Simulation summary

CuNb4S8 [P63/mmc] by r²SCAN → absorptive part ε_2 of the interband dielectric function averaged from 800 to 2500 nm 8.5
Pd5FeP [No. 123] by r²SCAN → magnetic moment per atom 0.00 μ_B/atom
PbLi2GeSe4 [No. 8] by r²SCAN → ΔE_f -0.85 eV atom⁻¹
InCuSm [No. 189] by r²SCAN → Re(ε) at 633 nm 2.4, imaginary part of the dielectric function at 633 nm 17